DFT results

| formula | symmetry | case | functional | remark | frequency at which the cumulative κL reaches 50% of its total [THz] | Λph at 50% cumulative κph [nm] |
|---|---|---|---|---|---|---|
| AlSb | F-43m | vacancy on Sb's site, charge +1, no free-carrier scattering, 1e20 defects/cm³, 300 K, relaxation-time approximation | PBEsol (partly with r2SCAN force constants) + T-matrix and Boltzmann transport | the same calculation in r2SCAN missed its lab check on dopants that give free carriers; the defect's scattering is probably a little low; a lower structure may have been missed; this charge state may not be the stable one; rough, as an atom is too loosely held to be harmonic | 0.69 | 460 |
| ZB indium phosphide | - | nickel at an interstitial site, q = +1, 1 unpaired spin, defect density 1e20 cm⁻³, RTA at 300 K without phonon-carrier scattering | r2SCAN + T-matrix and Boltzmann transport | this method missed its lab check on dopants that give free carriers; the defect's scattering is probably a little low; leaves out scattering by the defect's spin or reorientation | 1.1 | 420 |